- the reaction Ti(N(CH3)2)(NH2)(Cp)* → Ti(NH2)(Cp)* + N(CH3)2* on N/Ti-terminated TiN(100): RPBE//rev-vdW-DF2 (remark: this method puts whole depositions too far uphill) reaction energy (each species adsorbed separately) 0.60 eV
- S substituting for Si at the metastable form of the coincidence interface of Si-terminated NiSi2(111) with N-terminated TiN(111), substituting for Si 1.8 Å from the interface plane, one solute atom per 0.88 nm², matched at 7:12 surface cells, rotated by 10.9°, TiN strained by -2.8% and -2.8%: DFT-r2SCAN (remark: not checked against measurements; an idealized interface, with no sites tried inside the TiN; the clean interface may be only metastable; the solute relaxes over 1 Å off that site) segregation energy from a substitutional site in bulk NiSi2 (negative if bound) -0.93 eV
- amorphous InGaZnO4 (cooled at 3 K/ps), Ga atom (bonded to 4 O; 2.80 Å from the defect) at interstitial H (charge -1; as H on metal; nearest metals Zn at 1.6 Å, Zn at 1.8 Å, Ga at 2.8 Å, Ga at 3.0 Å and In at 3.1 Å): DFT-r2SCAN (remark: not checked against measurements; a learned potential made the glass; usually not the lowest form at this charge; without the cell's charged background, about 0.2 eV higher per unit of positive charge; with the core hole its sign may differ) initial-state Ga 1s binding-energy shift (relative to its element's mean in the defect-free film) 0.26 eV, initial-state Ga 1s binding-energy shift (relative to the same atom without the defect) -0.01 eV
- N on O's site in amorphous In-Ga-Zn oxide (In:Ga:Zn = 1:1:2), charge +1, as N bonded to an O, with O bonded to In at 2.17 Å, and N bonded to Ga at 1.94 Å, Ga at 1.95 Å, Zn at 1.97 Å: DFT-r2SCAN (remark: a learned potential made the glass; the holes would rather be in the valence band) O-N bond length 1.501 Å, highest harmonic wavenumber of the defect's atoms, with the host held 813 cm-1, Bader charge of that O -0.84 e, Bader charge of that N -0.96 e
- F-terminated α-cristobalite SiO2(101) (4.9 F/nm²), C atom (bonded to 3 H and N; one of 2 alike) of intact adsorbed HNMe2, coverage 0.61 per nm²: PBEsol ΔSCF on r²SCAN+rVV10 geometries (remark: its lab check passed, but had no case like this) core-level C 1s binding energy (from the vacuum level of the adsorbate-free surface, calibrated to one measured line) 292.28 eV
- ferroelectric LiNbO3 (space group R3c), interstitial Mo: DFT-r2SCAN distance from the Mo atom to its nearest neighbour, O (charge 0) 2.11 Å
- the gas-phase reaction SiCl(CH3)3 + cyclo[CH2SiH2CH2SiH2] → Si(CH3)3(CH2SiH2CH2SiH2Cl), second reactant: a molecular model of a carbosilane ring of two Si; surface modeled: a low-k organosilicate: transition-state theory with Eckart tunneling on PW6B95-D3(BJ)//ωB97X-D3(BJ) (remark: not checked against measurements; another of the model's groups binds in the highest saddle, which may lie too low) log10 of the rate constant in cm³ molecule⁻¹ s⁻¹ (100 °C, high-pressure limit) -41.7, log10 of the rate constant in cm³ molecule⁻¹ s⁻¹ (200 °C, high-pressure limit) -36.2, log10 of the rate constant in cm³ molecule⁻¹ s⁻¹ (300 °C, high-pressure limit) -32.5, log10 of the rate constant in cm³ molecule⁻¹ s⁻¹ (400 °C, high-pressure limit) -29.9
- Si0.5Ge0.5(100)-(2×1), with one H on each dimer atom versus amorphous SiO2 with 4.1 OH per nm², initial uptake of HfCl4 with no inhibitor, precursor at 10 Pa: transition-state theory on r²SCAN+rVV10 (no better than guessing on published processes) (remark: this method missed its lab check on sticking probabilities; first steps on ideal surfaces, not a film's selectivity; one patch of a glass that a learned potential made; the limits are for a further step that takes 1 s or no time; the slab has a lower form; this approach missed its lab check on selectivity) lower limit of log10 of the uptake rate on H-terminated SiGe over that on SiO2 (150 °C) -15.5, lower limit of log10 of the uptake rate on H-terminated SiGe over that on SiO2 (250 °C) -13.2, lower limit of log10 of the uptake rate on H-terminated SiGe over that on SiO2 (350 °C) -11.5, upper limit of log10 of the uptake rate on H-terminated SiGe over that on SiO2 (150 °C) -12.9, upper limit of log10 of the uptake rate on H-terminated SiGe over that on SiO2 (250 °C) -11.3, upper limit of log10 of the uptake rate on H-terminated SiGe over that on SiO2 (350 °C) -10.1